Computed values

| crystal | space group | method | DOS near E_F (about ±0.2 eV) [states/eV per atom] |
|---|---|---|---|
| PbCuH₄ | #123 | AM05 | 0.205 |